Simulation summary

At the DFT-r2SCAN level, Ga$_{2}$Sr$_{3}$P$_{4}$ (space group C2/c) shows an electron Fröhlich coupling constant of 0.877, an electron polaron binding energy of 27 meV, a polaron-renormalized electron effective mass of 0.48 m_0, a Fröhlich coupling constant α for holes of 0.855, a binding energy of the hole polaron of 28 meV and a m* (hole polaron) of 0.46 m_0.
At the DFT-r2SCAN level, ZnSrTeO$_{5}$ (space group C2/c) shows an electron Fröhlich coupling constant of 1.94, an electron polaron binding energy of 105 meV, a polaron-renormalized electron effective mass of 0.53 m_0 and an average LO phonon energy of 53 meV.
At the DFT-r2SCAN level, Ga$_{2}$MgGeN$_{4}$ (space group I$\bar{4}$2m) shows an electron Fröhlich coupling constant of 0.492, an electron polaron binding energy of 46 meV, a polaron-renormalized electron effective mass of 0.23 m_0, a Fröhlich coupling constant α for holes of 1.35, a binding energy of the hole polaron of 127 meV and an average LO phonon energy of 92 meV.
According to DFT-r2SCAN, GaLiSiO$_{4}$ (space group R3) has an electron Fröhlich coupling constant of 1.89, an electron polaron binding energy of 154 meV, a polaron-renormalized electron effective mass of 0.70 m_0 and an average LO phonon energy of 80 meV.
According to DFT-r2SCAN, ZnMg$_{2}$As$_{2}$ (space group P3m1) has an electron Fröhlich coupling constant of 0.569, an electron polaron binding energy of 17 meV, a polaron-renormalized electron effective mass of 0.25 m_0, a Fröhlich coupling constant α for holes of 0.808, a binding energy of the hole polaron of 24 meV and an average LO phonon energy of 29 meV.
At the DFT-r2SCAN level, Zn$_{2}$OS (space group I$\bar{4}$2d) shows an electron Fröhlich coupling constant of 0.616, an electron polaron binding energy of 34 meV, a polaron-renormalized electron effective mass of 0.21 m_0, a Fröhlich coupling constant α for holes of 1.61, a binding energy of the hole polaron of 91 meV and an average LO phonon energy of 55 meV.
At the r2SCAN+rVV10 and r2SCAN level, ZrAg$_{2}$BaS$_{4}$ (space group I222) shows an electron Fröhlich coupling constant of 1.64, an electron polaron binding energy of 39 meV, a polaron-renormalized electron effective mass of 0.96 m_0, a Fröhlich coupling constant α for holes of 1.24, a binding energy of the hole polaron of 29 meV and a m* (hole polaron) of 0.51 m_0.
At the DFT-r2SCAN level, PdBiSbO$_{6}$ (space group P312) shows an electron Fröhlich coupling constant of 1.50, an electron polaron binding energy of 66 meV, a polaron-renormalized electron effective mass of 0.81 m_0 and an average LO phonon energy of 43 meV.